Calculated properties

We ran HSE06 (relaxed in HSE06) on one F atom replacing one O atom in a-Ga2O3 (at an O site with original Ga–O bond lengths of 1.86, 1.89 and 1.96 Å) (remark: a learned potential made the glass; not checked against measurements; one site in one model) and found that its Fermi level, counted upwards from the conduction band minimum, at which the ion takes two electrons and parts into a neutral O vacancy and a distant ion (charge +1) is 0.04 eV.

We ran r2SCAN+rVV10 on the etch step ClF3(g) → ClF (near the surface, with no covalent bond to it) + F (on 1 Hf and 1 O) + F (on 2 Hf) (ClF3 breaking its Cl-F bond) on uncovered monoclinic HfO2 (001) (1.06 nm² supercell) (remark: not checked against measurements; the surface is metastable, as it has a lower form) and found that its energy of the same dissociation (from the separated reactants to its lowest product found, which may be bonded otherwise than in the equation) is -2.86 eV.